Computed values

When Mo2W2S3Te5 (Pm) (biaxial ε_∥ = -3.6%, (001) plane) is calculated with rev-vdW-DF2, the volume is 21.3 Å³ per atom.